Calculated properties

[PET-OMat-S (machine-learned potential)] Pt1 S2 Se2 W1 (space group No. 6) (remark: doubtful: it includes the strain energy of another functional's geometry): ΔEf = -0.24 eV atom⁻¹
[DFT-LDA] Cu3 O2 (space group No. 166) (remark: doubtful: it includes the strain energy of another functional's geometry): ΔEf = -0.52 eV atom⁻¹
[r2SCAN meta-GGA] Cs5AuO2S (space group P4/mmm): ΔEf = -1.16 eV atom⁻¹
[HSE06 hybrid DFT] PbCd2ZnSe4 (space group Pm) (remark: doubtful: it includes the strain energy of another functional's geometry): ΔEf = -0.66 eV atom⁻¹
[DFT (PBEsol)] Hf3 Ti3 V2 (space group No. 71): ΔEf = 0.16 eV atom⁻¹
[HSE06 hybrid DFT] RaSnF6 (space group R-3): ΔEf = -3.19 eV atom⁻¹
[DFT (PBEsol)] C3 Ga2 Nb5 (space group No. 166): ΔEf = -0.64 eV atom⁻¹
[PET-MAD-S 1.6 (machine-learned potential)] Ag2 Al1 Cu1 S4 (space group No. 82): ΔEf = -0.50 eV atom⁻¹
[r2SCAN meta-GGA] Au2CdSnS4 (space group I-42m): ΔEf = -0.28 eV atom⁻¹
[r2SCAN meta-GGA] Au1 C2 Cr4 Ge1 (space group No. 187): ΔEf = 0.09 eV atom⁻¹
[HSE06 hybrid DFT] Ge1 Ni1 Ta1 (space group No. 62) (remark: doubtful: it includes the strain energy of another functional's geometry): ΔEf = -0.51 eV atom⁻¹
[rev-vdW-DF2] Ga3 In1 Se2 Te2 (space group No. 8): ΔEf = -0.38 eV atom⁻¹